First-principles data

## Fm-3m Ir(100) on I-42d CaGeN2(001)
r2SCAN+rVV10 with HSE06 band edges results
remark: this method failed a lab check: a barrier's change between two metals on one substrate
electron barrier: 2.75 eV
hole barrier: 1.25 eV

## Ga₂AsSb (001) contacted by Ni₂Ge
DFT (r2SCAN) results
interface energy: 0.75 J/m²